Simulation summary

## MoO2Br2* → MoO2Br* + Br* on Mo(110) precovered with 3.6 C2H5/nm², slab area 1.12 × 10⁻¹⁴ cm² per cell
r2SCAN+rVV10//rev-vdW-DF2 results
remark: the same calculation in rev-vdW-DF2 missed its lab check on clean surfaces' barriers; the saddle has no imaginary mode on a rigid slab; the layer rearranges into a higher form than its reference, and a lower one may exist
transition-state energy relative to the gas-phase reactant: -4.92 eV
transition-state destabilization relative to the clean surface, both energies referenced to the gas (positive = less stable): 0.83 eV

## reaction Rh(MeCp)(chd)* → Rh(cyclo[C(CH2)CHCHCHCH])(chd)* + H* on Rh(211) precovered with 1.7 (MeCp) per nm², 1.78 nm² cell, chd: 1,3-cyclohexadiene
optB88-vdW//rev-vdW-DF2 results
remark: the same calculation in rev-vdW-DF2 missed its lab check on clean surfaces' barriers; the layer has a lower arrangement that the search missed
transition-state energy relative to the gas-phase reactant: -2.00 eV
transition-state destabilization relative to the clean surface, both energies referenced to the gas (positive = less stable): 0.52 eV

## reaction Ir(EtCp)(chd)* → Ir(cyclo[C(CH2CH2)CHCHCHCH])(chd)* + H* on Ir(100), chd: 1,3-cyclohexadiene
rev-vdW-DF2 results
remark: this method missed its lab check
transition-state energy relative to the gas-phase reactant: -1.04 eV

## CH3CH2I* → CH2CH2I* + H* on Ru(0001) already carrying 5.9 × 10¹⁴ Cl adatoms/cm², slab area 1.02 × 10⁻¹⁴ cm² per cell
r2SCAN+rVV10//rev-vdW-DF2 results
remark: the same calculation in rev-vdW-DF2 missed its lab check on clean surfaces' barriers; the barrier may be too high, as the path starts above the reactants' lowest state; any barrier to entering the layer is left out
transition-state energy relative to the gas-phase reactant: -0.21 eV

## the reaction TaF5* → TaF4* + F* on Al-terminated Al3Ta(110) precovered with 7.2 CH3 per nm², 1.4 nm² cell
r2SCAN+rVV10//rev-vdW-DF2 results
remark: the same calculation in rev-vdW-DF2 missed its lab check on clean surfaces' barriers; the layer has a lower arrangement that the search missed; the saddle has no imaginary mode on a rigid slab; the layer rearranges into a lower form than its reference; any barrier to entering the layer is left out
transition-state energy relative to the gas-phase reactant: -1.01 eV